Computed values

* Re₂S₃Se (space group P-3m1): PBE+SOC DOS near EF (about ±0.4 eV) 0.699 states/eV per atom